formula	space group	case	theory	remark	result
Zn3STe2	Cm	biaxially strained by +1.5% in the (010) plane	Stillinger-Weber (force field)	-	strain energy per atom 4.706 meV/atom; direction-averaged in-plane stress σ_ip (positive for tension) 1.929 GPa
CdMgTe2	P3m1	biaxially strained by +0.8% in the (0001) plane	PBEsol	doubtful	direction-averaged optical dielectric constant 6.952; static refractive index n(0) averaged over directions 2.637